Calculations on AlAgSeSO8 (C2/m) (C2/m configuration, 0% heteroatomic pairs) with HSE06 yield a mass density of 3.868 g/cc, an average nearest-neighbour interatomic distance of 1.631 angstrom, an a-axis length of 17.65 angstrom, a unit cell dimension b of 5.167 angstrom, a length of lattice vector c of 8.143 angstrom and a cell angle beta (conventional cell) of 120.2 °.